| Crystal | System | Functional | Remark | Result |
|---|---|---|---|---|
| amorphous SiO2 with 4.1 OH/nm² | full inhibitor layer of aniline (bound by aniline + OH* → C6H6N* + H2O), 1.45 nm² cell, 3.4 molecules per nm² | ωB97M-V//r2SCAN+rVV10 | r2SCAN+rVV10 missed its lab check on layers' densities and losses; one patch of a glass that a learned potential made; the full layer is unfavourable at 200 °C and 100 Pa; the slab has a lower form; this layer may not form | average reaction energy per molecule 0.08 eV; reaction energy for returning the most weakly bound molecule to the layer 0.14 eV |
| amorphous InGaZnO4 generated with a cooling rate of 3 K/ps | In atom (bonded to 5 O; 1.97 Å from the defect) at an O vacancy (charge +2; the missing O was bonded to 2 In, 1 Ga and 1 Zn; nearest metals In at 2.0 Å, Zn at 2.1 Å, Ga at 2.3 Å, In at 2.8 Å and In at 2.8 Å) | r2SCAN meta-GGA | not checked against measurements; a learned potential made the glass; includes a lasting rearrangement of the glass; without the cell's charged background, about 0.2 eV higher per unit of positive charge; with the core hole its sign may differ | In 1s BE shift (initial state only) vs. mean In BE of the defect-free film -0.03 eV; defect-induced initial-state shift in the In 1s binding energy of the same atom -0.03 eV |